crystal & case & theory & remark & result \\
\hline
the reaction Ru(acac)2(CO)2* → Ru(acac)2(CO)* + CO* on Ru(0001) precovered with 23.9 B per nm² & 1.59 nm² cell, acac: acetylacetonate & RPBE//rev-vdW-DF2 & the barrier may be too high, as the path starts above the reactants' lowest state; the saddle has no imaginary mode on a rigid slab; the surface itself rearranges; the search may have missed a lower arrangement of the layer & E$_{TS}$ − E(gas-phase reactant) 1.26 eV; transition-state destabilisation relative to the clean surface, both energies referenced to the gas (positive = less stable) 0.70 eV \\
elementary step HCOOH(ad) → COOH(ad) + H(ad) on acac-modified Rh(111) (ligand density 1.3 nm⁻²) & 1.57 nm² cell, acac: acetylacetonate & rev-vdW-DF2 & this method missed its lab check on clean surfaces' barriers; any barrier to entering the layer is left out & E$_{TS}$ − E(gas-phase reactant) -0.34 eV \\
the reaction (CH3)3CNH2* → CH3C(CH2)(CH3)NH2* + H* on Mo(110) precovered with 1.7 PhEt per nm² & 1.75 nm² cell, PhEt: ethylbenzene & optB88-vdW//rev-vdW-DF2 & the same calculation in rev-vdW-DF2 missed its lab check on clean surfaces' barriers; the layer rearranges into a higher form than its reference, and a lower one may exist; the search may have missed a lower arrangement of the layer; any barrier to entering the layer is left out & E$_{TS}$ − E(gas-phase reactant) -0.29 eV \\